Calculated properties

## Eu3(BO3)2 [C2/c]
r²SCAN results
bulk modulus: 87 GPa

## Fe3Ni6Ga [P21/m, No. 11]
r²SCAN results
bulk modulus: 194 GPa